{"compound": "AlBAs2", "space_group": "R3m", "method": "DFT (PBE)", "volume [Å³/atom]": 18.7}
{"compound": "Ti2GaC MAX phase", "space_group": "P63/mmc", "method": "r2SCAN meta-GGA", "volume [Å³/atom]": 13.6}
{"compound": "CuAu-ordered Ga0.5Al0.5N", "method": "DFT (PBE)", "volume [Å³/atom]": 11.2}
{"compound": "MgZn", "space_group": "Pmma", "method": "r2SCAN meta-GGA", "volume [Å³/atom]": 17.2}